{"compound": "NbMoN", "space_group": "P4/nmm", "method": "PBEsol", "logarithmically averaged phonon energy ħω_log [meV]": 25.7, "clean-limit London penetration depth [nm]": 42, "ξ0 (clean limit) [nm]": 1028, "relative spread of the superconducting gap Δk across the Fermi surface [%]": 266, "λ × mean-squared phonon energy [meV²]": 453}
{"compound": "ZrCu₂Hg", "space_group": "Fm3̄m", "method": "PBEsol", "logarithmically averaged phonon energy ħω_log [meV]": 10.0, "λ × mean-squared phonon energy [meV²]": 58}
{"compound": "Li₄Ca₃Si₄", "space_group": "Immm", "method": "PBEsol", "logarithmically averaged phonon energy ħω_log [meV]": 13.6, "clean-limit London penetration depth [nm]": 81, "ξ0 (clean limit) [nm]": 46, "relative spread of the superconducting gap Δk across the Fermi surface [%]": 42, "λ × mean-squared phonon energy [meV²]": 339}
{"compound": "NaPdAg", "space_group": "Imma", "method": "PBEsol", "logarithmically averaged phonon energy ħω_log [meV]": 11.1, "λ × mean-squared phonon energy [meV²]": 29}